First-principles data

* CFe6Ga2 [#123]: r²SCAN+DMFT at 600 K with a fixed double counting resistivity change with the assumed scattering rate scaled by 0.1 9 %, DMFT-calculated S²/ρ in the PM phase at 600 K 0.1 μW/(cm K²), κe(600 K) from paramagnetic DMFT 10.8 W/(m K)